Computed values

Crystal & Symmetry & System & Functional & Result \\
\hline
HfZrCGe & P-6m2 & - & vdW-DF3-opt1 & density of states within about 0.4 eV of the Fermi energy 0.372 states/eV per atom \\
molybdenum(IV) oxide (MoO2) & - & (110) thin film, thickness ≈ 10 Å & HSE06 & calculated band gap 0.00 eV \\